Computed values

DFT-r2SCAN predicts that a N-for-C substitution in trigonal Si5C (space group P3m1) (1 in 4) (remark: doubtful: it includes the strain energy of another functional's geometry) has a ΔE_sub of -0.92 eV.
MACE-MPA-0 (machine-learned potential) predicts that a Sr-for-La substitution in tetragonal LaPd2Ge2 (space group I4/mmm) (1 in 5) has a ΔE_sub of 0.81 eV.
DFT (LDA) gives a Mo-for-Cr substitution in rhombohedral TiCrC2 (space group R-3m) (1 in 7) a ΔE_sub of -0.04 eV.
PBE+D3(BJ) predicts that a Se-for-N substitution (site 3 of 4) in monoclinic Si2GeN4 (space group P21/m) (1 in 16) (remark: doubtful: it includes the strain energy of another functional's geometry) has a ΔE_sub of 4.41 eV.
DFT-PBE predicts that a Ga-for-Si substitution in tetragonal Co2SiO4 (cobalt orthosilicate) (space group I41/amd) (1 in 4) has a ΔE_sub of 2.67 eV.
PET-OMat-S (machine-learned potential) predicts that an In-for-Sn substitution in trigonal SnSi2Ge3 (space group P3m1) (1 in 4) has a ΔE_sub of 0.24 eV.
DFT-PBEsol predicts that a Sr-for-Y substitution in trigonal YCuZnP2 (space group P3m1) (1 in 6) has a ΔE_sub of 1.17 eV.
DFT (LDA) gives a P-for-Sn substitution in trigonal Si4Ge3Sn (space group P3m1) (1 in 4) (remark: doubtful: it includes the strain energy of another functional's geometry) a ΔE_sub of 0.00 eV.
DFT-r2SCAN gives a Se-for-N substitution (site 2 of 8) in monoclinic Ge5SiN8 (space group Pm) (1 in 16) a ΔE_sub of 3.79 eV.
DFT-PBEsol predicts that a N-for-O substitution (next to 2 Si and 1 Zn) in monoclinic ZnSiO3 (zinc metasilicate) (space group C2/m) (1 in 18) (remark: doubtful: it includes the strain energy of another functional's geometry) has a ΔE_sub of 4.29 eV.
DFT-PBEsol predicts that an In-for-Ge substitution in trigonal CGeSi6 (space group P3m1) (1 in 4) (remark: doubtful: it includes the strain energy of another functional's geometry) has a ΔE_sub of 1.30 eV.
DFT-PBE gives an In-for-Sn substitution in tetragonal SnSi5 (space group I-4m2) (1 in 5) (remark: doubtful: it includes the strain energy of another functional's geometry) a ΔE_sub of 0.68 eV.
DFT-PBE gives Mg substituting for Ti (next to 10 Pd and 4 Ti) in Ti3Pd5 (space group P4/mmm) (1 in 12) (remark: doubtful: it includes the strain energy of another functional's geometry) a ΔE_sub of 0.61 eV.
rev-vdW-DF2 predicts that a vanadium-for-Mo substitution in hexagonal WMoS4 (space group P-6m2) (1 in 4) has a ΔE_sub of 0.02 eV.
DFT-PBE gives a Ta-for-Ti substitution in orthorhombic TiSi (titanium monosilicide) (space group Cmmm) (1 in 16) (remark: doubtful: it includes the strain energy of another functional's geometry) a ΔE_sub of 0.58 eV.
DFT-PBE gives an As-for-Ge substitution (site 6 of 6) in triclinic SiGe (space group P1) (1 in 24) a ΔE_sub of 0.40 eV.
vdW-DF-cx predicts that a Sn-for-Sb substitution in tetragonal In4P2AsSb (space group P-42m) (1 in 4) (remark: doubtful: it includes the strain energy of another functional's geometry) has a ΔE_sub of 0.90 eV.
PET-OMAD-S (machine-learned potential) gives a Si-for-Sb substitution in A15 Ta3Sb (1 in 8) a ΔE_sub of -0.66 eV.
SevenNet-l3i5 (machine-learned potential) predicts that Ag substituting for Cd in wurtzite CdS (space group P63mc) (1 in 18) has a ΔE_sub of 1.43 eV.
SevenNet-0 (machine-learned potential) gives a Sn-for-Al substitution in 2H-aluminum phosphide (1 in 18) a ΔE_sub of 1.23 eV.
DFT-PBE gives Mg substituting for Na (site 2 of 2) in Na2BiSbO6 (space group R3) (1 in 8) a ΔE_sub of -1.38 eV.
r²SCAN+rVV10 predicts that Ta substituting for Mo in W2MoS6 (space group P1) (1 in 4) (remark: doubtful: it includes the strain energy of another functional's geometry) has a ΔE_sub of -0.69 eV.
DFT (LDA) gives a Tl-for-Cd substitution in trigonal PbCdSSe (space group P3m1) (1 in 9) (remark: doubtful: it includes the strain energy of another functional's geometry) a ΔE_sub of 0.68 eV.
DFT-PBEsol gives a Cu-for-Li substitution in cubic LiPd7 (space group Fm-3m) (1 in 4) (remark: doubtful) a ΔE_sub of 1.10 eV.
DFT-PBEsol predicts that an Au-for-Ni substitution in cubic NiZnSb (space group F-43m) (1 in 8) has a ΔE_sub of 0.54 eV.
MACE-MPA-0+D3(BJ) (machine-learned potential) predicts that a P-for-O substitution (4-fold site) in hexagonal lanthanum oxide (1 in 18) has a ΔE_sub of 6.60 eV.
PBE+D3(BJ) gives a Pb-for-Bi substitution (site 3 of 5) in trigonal Bi5SbSe6 (space group P3m1) (1 in 15) a ΔE_sub of -0.28 eV.
SevenNet-l3i5 (machine-learned potential) gives an Al-for-Si substitution in β-silicon nitride (1 in 12) a ΔE_sub of 1.20 eV.
PET-MAD-S 1.6 (machine-learned potential) gives a Ga-for-Si substitution in beta-molybdenum disilicide (space group P6222) (1 in 18) a ΔE_sub of 0.06 eV.
DFT-PBEsol gives Al substituting for Si in SiGe3O8 (space group C2) (1 in 4) a ΔE_sub of 2.80 eV.
DFT-r2SCAN gives a S-for-N substitution (site 3 of 4) in monoclinic ScInN2 (space group P2/m) (1 in 12) a ΔE_sub of 1.91 eV.
PBE+D3 predicts that Ga substituting for Ge in rutile GeO2 (space group P42/mnm) (1 in 8) (remark: doubtful: it includes the strain energy of another functional's geometry) has a ΔE_sub of 1.02 eV.